## Ir₅Ga (space group Cmmm, orthorhombic)
r2SCAN results
d_NN(Ir–Ir): 2.66 Å
minimum iridium–gallium bond distance d_min: 2.71 Å

## Ba3Pa2PuAs6 (space group C2/m)
r²SCAN+rVV10 results
Fermi-level density of states: 0.65 per eV per atom

## K₃Na₂AuP₂ (space group P6₃/mmc, hexagonal)
r²SCAN+rVV10 results
EFG V_zz (Na): 1.79 ×10²¹ V/m²
quadrupole asymmetry parameter for sodium: 0.00
Na NQCC (absolute value): 4.50 MHz
max. NQR freq. (Na): 2.25 MHz
EFG V_zz (P): 1.81 ×10²¹ V/m²
quadrupole asymmetry parameter for phosphorus: 0.00

## SrGeS₃ (space group C2/m, monoclinic)
r²SCAN+rVV10 results
average electron effective mass: 0.92 m₀

## LaAl₄Cm₃O₁₂ (space group R32, rhombohedral)
r2SCAN results
m_e* (∥ ab): 28 m₀
electron effective mass along c: 18 m₀

## Pt6Cu3Al (space group P21/m)
r2SCAN results
mean Pt Bader volume: 17.5 Å³
mean Cu Bader volume: 10.3 Å³
mean Al Bader volume: 4.7 Å³

## Tm₂Si₂O₇ (space group C2/m, monoclinic)
r²SCAN shifted to the HSE06 gap results
refractive index n for 589 nm light polarised at 3° to the c axis: 1.69
refractive index n along [010] at λ = 589 nm: 1.73
589 nm index of refraction with vibration direction approximately normal to (100): 1.74

## YRh₃O₆ (space group Cmmm, orthorhombic)
r2SCAN results
EFG V_zz (Y): 13.3 ×10²¹ V/m²
quadrupole asymmetry parameter for yttrium: 0.61

## CaAu₆Sn (space group P1̄, triclinic)
r2SCAN results
heat of formation: -0.31 eV/atom

## PNH3F5 (space group P21/c)
r²SCAN+rVV10 results
calculated minimum vertical gap between the valence and conduction bands: 8.58 eV

## BaNdCo₂O₅ (space group P4/mmm, tetragonal)
r²SCAN+U results
largest sphere-integrated spin magnetic moment (4f moments omitted): 2.22 Bohr magnetons

## Sr₃CaY₃Se₈ (space group R3̄m, rhombohedral)
r²SCAN+rVV10 results
minimum yttrium–selenium bond distance d_min: 2.87 Å
minimum calcium–selenium bond distance d_min: 2.94 Å
minimum strontium–selenium bond distance d_min: 3.06 Å

## Ca4MgAu5 (space group P4/mmm)
r2SCAN results
elastic modulus c11: 83.4 GPa
elastic modulus c12: 47.8 GPa
elastic modulus c13: 48.0 GPa
elastic modulus c33: 91.7 GPa
elastic modulus c44: 22.0 GPa
elastic modulus c66: 30.2 GPa

## C₈H₁₆N₂S₄ (space group P2₁/c, monoclinic)
r2SCAN results
r2SCAN band gap without spin-orbit coupling: 3.42 eV

## ZrPd₅Pt₆ (space group Immm, orthorhombic)
r2SCAN results
Fermi-level density of states g(E_F) in the presence of SOC: 1.14 per eV per atom

## CdHfCl₆ (space group P3̄1c, trigonal)
r²SCAN+rVV10 results
effective mass of holes in the a–b plane: 4.0 m₀
c-axis hole effective mass: 4.0 m₀

## Tl₂MgSnSe₄ (space group I4̄2m, tetragonal)
r²SCAN+rVV10 results
minimum tin–selenium bond distance d_min: 2.55 Å
minimum magnesium–selenium bond distance d_min: 2.61 Å
d_NN(Tl–Tl): 3.38 Å

## Ni3Te2Se4 (space group C2/m)
r2SCAN results
Ni 3d orbital occupancy per atom: 8.7
normalized first moment of the occupied Ni 3d projected density of states about E_F: -2.56 eV
Te 5s orbital occupancy per atom: 1.9
normalized first moment of the occupied Te 5s projected density of states about E_F: -11.87 eV
Te 5p orbital occupancy per atom: 4.0
normalized first moment of the occupied Te 5p projected density of states about E_F: -3.92 eV

## IrPd₃Pt₁₂ (space group P4/mmm, tetragonal)
r2SCAN results
average partial charge on iridium by Bader partitioning: 0.19 e
average partial charge on palladium by Bader partitioning: 0.17 e
average partial charge on platinum by Bader partitioning: -0.06 e

## Rb₃(B₁₂H₁₂)I (space group R3̄m, rhombohedral)
r2SCAN results
electron DOS mass m_de: 0.42 m₀
effective density of states in the conduction band at 300 K: 7e+18 per cm³
splitting between the lowest and second-lowest conduction bands: 0.66 eV
effective mass of holes: 2.7 m₀
hole density-of-states effective mass: 9.6 m₀
VB effective density of states at 300 K: 7.4e+20 per cm³

## Sr₆FeIr₂O₁₂ (space group C2/m, monoclinic)
HSE06 results
calculated E_g: 0.00 eV

## DyPdBi (space group F-43m)
r2SCAN results
bulk modulus −V(∂P/∂V): 88.1 GPa

## Cs3PCl7 (space group P4/mbm)
r²SCAN+rVV10 results
m_e* (∥ ab): 6.8 m₀

## La₄SnSb₂Te (space group I4̄m2, tetragonal), 119Sn Mössbauer spectrum
r²SCAN+rVV10 results
δ(Sn) relative to CaSnO₃ or SnO₂: 2.03 mm/s
electric quadrupole splitting at the tin nucleus: 0.25 mm/s
EFG V_zz (Sn): -3.05 ×10²¹ V/m²
quadrupole asymmetry parameter for tin: 0.00

## La15Mg4In (space group P4/mmm)
r2SCAN results
Fermi-level density of states: 1.24 per eV per atom

## CaRh2Al2 (space group P4/nmm)
r2SCAN results
ħω_p (intraband, unscreened): 3.84 eV
unscreened plasma energy (minimum over polarisation directions): 2.65 eV
energy of the lowest-lying plasmon: 13.81 eV
−ε′/ε″ (633 nm): 0.46
solar absorptance of an opaque sample: 35 %
visible light transmittance of a 10 nm film: 27 %

## Cm₂O₂(CN₂) (space group P3̄m1, trigonal)
r2SCAN results
average volume per atom: 15.3 Å³ per atom

## CaPd₃In₅ (space group Cmcm, orthorhombic)
r2SCAN results
optical reflectivity R at 450 nm: 54 %
optical reflectivity R at 550 nm: 59 %
optical reflectivity R at 633 nm: 62 %
optical reflectivity R at 650 nm: 63 %

## K₂PuBr₆ (space group C2/m, monoclinic)
r²SCAN+rVV10 results
average volume per atom: 34.0 Å³ per atom

## KCu2F5 (space group C2/c)
r2SCAN results
net magnetization: 0.00 μB/atom

## Sc₃Cu₄Sn₄ (space group Immm, orthorhombic)
r2SCAN results
imaginary part of the dielectric constant due to interband transitions at 0.5 eV: 40
imaginary part of the dielectric constant due to interband transitions at 0.75 eV: 23
imaginary part of the dielectric constant due to interband transitions at 1 eV: 19
imaginary part of the dielectric constant due to interband transitions at 1.25 eV: 21
imaginary part of the dielectric constant due to interband transitions at 1.5 eV: 23
imaginary part of the dielectric constant due to interband transitions at 2 eV: 23

## YZrRu2 (space group P4/mmm)
r2SCAN results
λ at the reflectance dip: 460 nm
dip reflectivity R_dip: 44 %